{"formula": "Ge2SeTe", "sg": "R3m", "case": "sheet, 1 layer", "xc": "rev-vdW-DF2", "mean NN distance [angstrom]": 2.680, "thickness between the outermost atoms [angstrom]": 5.348, "a [angstrom]": 3.915}
{"formula": "(100)-oriented PtZr2Si2 surface", "sg": "Immm", "case": "d_slab = 5.7 Å", "xc": "DFT (r2SCAN)", "mean NN distance [angstrom]": 2.535, "separation of the film's two opposite outermost atomic planes [angstrom]": 3.864, "shortest nearest-neighbor distance [angstrom]": 2.323}
{"formula": "Mg5AgSn4", "sg": "P4/mmm", "case": "(110) surface, 4.7 Å film", "xc": "DFT (r2SCAN)", "mean NN distance [angstrom]": 2.938, "separation of the film's two opposite outermost atomic planes [angstrom]": 3.050, "shortest nearest-neighbor distance [angstrom]": 2.773}
{"formula": "(10-10)-oriented Bi2CuCs5 surface", "sg": "R-3m", "case": "d_slab = 9.3 Å", "xc": "DFT (r2SCAN)", "mean NN distance [angstrom]": 3.273, "separation of the film's two opposite outermost atomic planes [angstrom]": 10.23, "shortest nearest-neighbor distance [angstrom]": 2.488}